Computed values

Crystal  Symmetry  Functional  net magnetic moment μ [Bohr magnetons per atom]
Ni2Y  P6/mmm  r2SCAN  0.0
CdZn6Si42P6  P-31m  r2SCAN+rVV10  0.0
Zn3BeTe4  P21/m  r2SCAN+rVV10  0.0
O4Tl2W  P-3m1  r2SCAN  0.0